Computed values

V₂AgO₄ (space group I4₁/amd, no. 141), spin-polarized, FM; RPBE; density of states within about 0.4 eV of the Fermi energy: 0.741 states/eV per atom; spin polarization near the Fermi level: 98.85 %; highest spin moment of any atom: 1.500 μB
TaSe2, sheet, -1.5% uniaxial strain along a shortest lattice vector; PBEsol; density of states within about 0.2 eV of the Fermi energy: 0.789 states/eV per atom; ΔE vs. the undeformed cell: 2.549 meV per atom; uniaxial membrane stress (negative in compression): -1.489 N/m
ordered LiTa₀.₅Nb₀.₅O₃ (space group R3, no. 146); rev-vdW-DF2; harmonic average of the effective mass of holes over crystal directions: 1.844 mₑ
BeY₂As₂Te (space group P6̄m2, no. 187), constrained to the BeLa₂As₂Te lattice; r2SCAN; harmonic average of the effective mass of holes over crystal directions: 0.381 mₑ
TiMoSe₄ (space group P6̄m2, no. 187), uniaxially strained by -0.75% along [0001]; PBE+D3(BJ); length of lattice vector a: 3.357 Å; lattice parameter c: 12.41 Å; crystal density: 6.303 g/cm^3; average nearest-neighbor distance: 2.538 Å; minimum distance from Mo to its nearest neighbors: 2.541 Å; longest Mo–neighbour distance in the first coordination sphere: 2.541 Å
willemite-II silicon nitride, +1% (001) biaxial strain; PBEsol; electron band mass: 0.56 mₑ [experimental value: Si3N4 (amorphous): electron mass 0.5 m_e (film, approximate value)]
Na₉Si₄ (space group Cmcm, no. 63); PET-OMat-S (machine-learned potential); wavenumber of the lowest-lying optical phonon at the Brillouin zone centre (negative if imaginary): 19.74 cm-1
TaW (space group Cmmm, no. 65); r2SCAN; volume per atom: 16.8 A^3/atom
Hg₃S₂Se (space group P3m1, no. 156); PBEsol (remark: doubtful); stiffness matrix element C44: 12.93 GPa; νH: 0.385; speed of sound (longitudinal, polycrystalline): 3.126 km s⁻¹; transverse wave speed cT in a polycrystalline solid: 1.351 km s⁻¹; ΘD (elastic): 152.1 K
molybdenum diselenide (MoSe₂), atomically thin sheet; PBE; wavenumber of the lowest-lying optical phonon at the Brillouin zone centre (negative if imaginary): 155.6 cm-1
W₂AlN (space group P6₃/mmc, no. 194); PBE; volume per atom: 12.9 A^3/atom
ordered Li₀.₅Na₀.₅Cl₀.₅Br₀.₅ (space group R3m, no. 160), +3% (0001) biaxial strain; PBE; volume per atom: 23.0 A^3/atom
In2AlPSb2 (space group Cm), +1.6% biaxial strain in the (001) plane; PBE; ΔE vs. the undeformed cell: 3.731 meV per atom; average of the two in-plane principal stresses (tension taken as positive): 1.214 GPa
β-tin, -2% (001) biaxial strain; PW91; wavenumber of the lowest-lying optical phonon at the Brillouin zone centre (negative if imaginary): 49.92 cm-1
NiFe₂ (space group Fm3̄m, no. 225); PBEsol; volume per atom: 13.1 A^3/atom
ordered ZnS₀.₅Se₀.₅ (space group P3m1, no. 156), under 2 GPa pressure; PET-OMat-S+D3(BJ) (machine-learned potential); volume per atom: 20.5 A^3/atom